DFT results

Task: estimate the HSE06 on r²SCAN geometries result for an O atom (bonded to 2 In, 1 Ga and 1 Zn at 2.00 to 2.45 Å) in amorphous InGaZnO4 (cooled at 270 K/ps) (defect-free, quenched sample 8) (remark: such values missed their lab check; a learned potential made the glass).
Answer: ¹⁷O quadrupole coupling constant (C_Q) 2.76 MHz